Computed values

GeNi4Si5Sn2Sr4 (Cm, No. 8) / DFT-r2SCAN / D(E) averaged from about 0.4 eV below to about 0.4 eV above E_F 0.425 states/eV per atom / E_mix (ref. Sr2Ni2SnSi3 and Sr2Ni2SnGe3, both Cm) -3.689 meV/atom
MgPb5SSe5 (P2/m, No. 10), As on the Se site (next to 6 Pb), substituted fraction x = 1/10 / DFT-HSE06 / theoretical widest band gap in the vicinity of the Fermi level 0.469 eV / theoretical occupied-unoccupied gap 0.000 eV
BaPd2Al5 intermetallic (Immm, No. 71), (100)-oriented surface, slab thickness = 10.4 Å / DFT-PBEsol / work function Φ 3.92 eV
La2W2O9 (P-1), Hf substituting for La (site 2 of 2), 1 in 4 / DFT-r2SCAN (remark: doubtful: the result may have an error that comes from the set-up or the analysis) / maximum local spin moment 0.186 Bohr magnetons
ordered Zn0.375Cd0.625S (Cm, No. 8) / DFT-PBEsol / electron band mass 0.13 m₀
Ir5ZnAl4 intermetallic (P4/mmm, No. 123), (110)-oriented surface, slab thickness = 8.4 Å / DFT-r2SCAN / D(E) averaged from about 0.2 eV below to about 0.2 eV above E_F 0.484 states/eV per atom
molybdenum chromium nitride Mo5Cr3N8 (P3m1, No. 156) / PET-OMat-S (machine-learned potential) / bulk modulus K 298 GPa
Pd5Au (C2/m), neutral Pd vacancy (site 3 of 3), 36-atom cell, Au-rich / DFT-HSE06 (remark: doubtful: it includes the strain energy of another functional's geometry) / E_form 1.10 eV